{"formula": "FePt2Cu", "sg": "Pmmm, #47", "case": "+1% strain applied along the [010] axis", "xc": "PBE", "DOS within ~0.4 eV of E_F [states/eV per atom]": 0.676, "highest spin magnetic moment among all atomic sites [Bohr magnetons]": 3.172}
{"formula": "WNb3Se7Te", "sg": "P3m1, #156", "xc": "PBE+D3(BJ)", "remark": "doubtful", "DOS within ~0.4 eV of E_F [states/eV per atom]": 0.596}
{"formula": "TiTa2NbO8", "sg": "Immm", "case": "at 2 GPa", "xc": "r²SCAN", "DOS within ~0.4 eV of E_F [states/eV per atom]": 0.492}
{"formula": "Ti6SeS5", "sg": "P-6m2", "case": "+1.5% biaxial strain in the (0001) plane", "xc": "r2SCAN+rVV10", "DOS within ~0.4 eV of E_F [states/eV per atom]": 0.611}
{"formula": "TaWN2", "sg": "Cm", "xc": "r²SCAN", "DOS within ~0.4 eV of E_F [states/eV per atom]": 0.380}
{"formula": "Ru2ZrN3", "sg": "P-3m1", "xc": "PBE", "DOS within ~0.4 eV of E_F [states/eV per atom]": 0.641}
{"formula": "Sr3Ir2S7", "sg": "C2/m, #12", "xc": "r²SCAN", "DOS within ~0.4 eV of E_F [states/eV per atom]": 0.463}
{"formula": "InAg3O2", "sg": "Cmme", "xc": "LDA", "DOS within ~0.4 eV of E_F [states/eV per atom]": 0.148}
{"formula": "WMo2N3", "sg": "P-6m2, #187", "xc": "PBE", "DOS within ~0.4 eV of E_F [states/eV per atom]": 0.454}
{"formula": "CoNi3Si8", "sg": "C2/m, #12", "case": "+1.5% strain applied along the [010] axis", "xc": "PBEsol", "DOS within ~0.4 eV of E_F [states/eV per atom]": 0.196, "energy difference ΔE with respect to the unstrained lattice [meV/atom]": 1.615, "uniaxial stress σ (positive in tension) [GPa]": 2.894}
{"formula": "B7N6P", "sg": "I-4m2, #119", "case": "biaxially strained by +0.75% in the (001) plane", "xc": "PBEsol", "DOS within ~0.4 eV of E_F [states/eV per atom]": 0.023, "energy difference ΔE with respect to the unstrained lattice [meV/atom]": 1.120, "average of the two in-plane principal stresses (tension taken as positive) [GPa]": 4.117}
{"formula": "RbOs2O6", "sg": "Fd-3m", "case": "+3% uniaxial strain along [001], other dimensions held", "xc": "PBE", "DOS within ~0.4 eV of E_F [states/eV per atom]": 0.625}
{"formula": "LiCuTi4S8", "sg": "F-43m, #216", "case": "+2% strain applied along the [111] axis", "xc": "PBE", "remark": "doubtful", "DOS within ~0.4 eV of E_F [states/eV per atom]": 0.496}
{"formula": "YSc2N3", "sg": "C2/m", "case": "+1.5% uniaxial strain along [010]", "xc": "LDA", "DOS within ~0.4 eV of E_F [states/eV per atom]": 0.045, "energy difference ΔE with respect to the unstrained lattice [meV/atom]": 2.870, "uniaxial stress σ (positive in tension) [GPa]": 5.264}
{"formula": "HfZr2Ti3N6", "sg": "Cm, #8", "case": "biaxially strained by +3% in the (001) plane", "xc": "WC", "DOS within ~0.4 eV of E_F [states/eV per atom]": 0.407}
{"formula": "SiNb2N3", "sg": "P-3m1, #164", "case": "biaxially strained by -1.2% in the (0001) plane", "xc": "PBEsol", "DOS within ~0.4 eV of E_F [states/eV per atom]": 0.316}
{"formula": "ordered Hf0.5Ti0.5N", "sg": "C2, #5", "case": "+2.4% equibiaxial strain in (001), other strain components zero", "xc": "PBEsol", "DOS within ~0.4 eV of E_F [states/eV per atom]": 0.407, "average of the two in-plane principal stresses (tension taken as positive) [GPa]": 14.04}
{"formula": "TiIr3O8", "sg": "Cmmm", "case": "+2% uniaxial strain along [001], other dimensions held", "xc": "PBEsol", "DOS within ~0.4 eV of E_F [states/eV per atom]": 0.416, "uniaxial stress σ (positive in tension) [GPa]": 10.35}
{"formula": "MnFe6Co", "sg": "P4/mmm, #123", "case": "ordered P4/mmm structure with 100% unlike-atom pairs", "xc": "LDA", "DOS within ~0.4 eV of E_F [states/eV per atom]": 1.217, "spin polarization ratio near the Fermi energy [%]": 19.47, "highest spin magnetic moment among all atomic sites [Bohr magnetons]": 2.261}
{"formula": "CoWP", "sg": "Pnma, #62", "case": "shear strain of +1.2% between the [010] and [001] directions", "xc": "WC", "DOS within ~0.4 eV of E_F [states/eV per atom]": 0.626, "energy difference ΔE with respect to the unstrained lattice [meV/atom]": 0.665, "shear stress [GPa]": 1.461}
{"formula": "Sn2Mo2S7Se", "sg": "P3m1", "xc": "PBE+D3(BJ)", "DOS within ~0.4 eV of E_F [states/eV per atom]": 0.187}
{"formula": "ordered W0.5Mo0.5Zn6", "sg": "R-3m, #166", "case": "biaxially strained by -4.5% in the (0001) plane", "xc": "PBE", "remark": "doubtful", "DOS within ~0.4 eV of E_F [states/eV per atom]": 0.363}
{"formula": "WTiMo2Te8", "sg": "Pmm2", "case": "+1.5% uniaxial strain along [100], other dimensions held", "xc": "r²SCAN", "DOS within ~0.4 eV of E_F [states/eV per atom]": 0.378}
{"formula": "Be12V", "sg": "I4/mmm, #139", "case": "biaxially strained by +1% in the (001) plane", "xc": "LDA", "DOS within ~0.4 eV of E_F [states/eV per atom]": 0.246, "highest spin magnetic moment among all atomic sites [Bohr magnetons]": 0.007}